{"compound": "C", "system": "two-dimensional crystal, bilayer, 0° twist, C at the hollow site", "method": "MS2", "remark": "doubtful", "electron work function [eV]": 4.07}
{"compound": "tantalum sulfide TaS2", "system": "two-dimensional crystal", "method": "PBE+rVV10L", "electron work function [eV]": 5.93}